Simulation summary

Zr6PdBi2 (space group P-62m)
functional: r²SCAN
volume: 22.8 Å3/atom

barium aluminum germanide BaAl3Ge (space group I4mm)
functional: r²SCAN
net magnetization: 0.00 μ_B/atom

Tl3AsTe3 (space group R3m)
functional: r²SCAN+rVV10
crystal density: 7.52 g/cm3
crystal binding energy relative to isolated atoms: 2.68 eV per atom
density of states at the Fermi energy: 0.147 per eV per atom

sodium magnesium palladium antimonide NaMgPd2Sb2 (space group P-4m2)
functional: r²SCAN
formation energy per atom: -0.52 eV per atom

Pd-Ga compound PdGa2 (space group Fm-3m)
functional: r²SCAN, for the best-conducting or the mean polarisation
energy of the first plasmon for the polarisation of highest conductivity or averaged over polarisations: 14.52 eV

lithium dimolybdate (Li2Mo2O7) (space group C2/m)
functional: HSE06
computed minimum direct band gap: 4.46 eV

Li6O(PO4)Br (space group F-43m)
functional: r²SCAN
net magnetization: 0.00 μ_B/atom

silver beryllium aluminum sulfide AgBe2AlS4 (space group R3m)
functional: PBEsol
formation energy per atom: -0.91 eV per atom